The neutral S vacancy in anhydrite (calcium sulphate) (periodic cell with 36 atoms) was studied in LDA, where its total spin magnetic moment of the cell equals 6 μ_B and its maximum site-projected spin moment equals 1.429 μ_B. Co2Os (C2/c) was studied in PET-OMat-S (machine-learned potential), where its polycrystalline shear wave velocity equals 3.034 km/s and its Debye temperature from elastic wave velocities equals 442.3 K.